ωB97X-D3(BJ) run on gaseous ReF6⁺, singlet, cation of: rhenium hexafluoride finished: Re–F distance (center to ligand) = 1.783 angstrom, smallest F–Re–F bond angle = 90 degrees, max. bond angle F-Re-F = 180 degrees